Calculated properties

r2SCAN predicts that TaTi₃C₂N₂ [P3m1] has a density of states N(E) averaged over approximately EF ± 0.2 eV of 0.305 states/eV per atom.

r2SCAN predicts that TaV5C3 [R3] (on the lattice of TaNb5C3) has a density of states N(E) averaged over approximately EF ± 0.2 eV of 0.793 states/eV per atom.